Calculated properties

Calculations on an isolated pair of neutral N and Hf atoms (lowest electronic state found, relative to the separate atoms) with scalar-relativistic LDA (remark: not checked against measurements) yield an interatomic potential at 0.5 Å of 746.7 eV, an interatomic potential at 0.6 Å of 409.7 eV and an interatomic potential at 0.7 Å of 228.8 eV.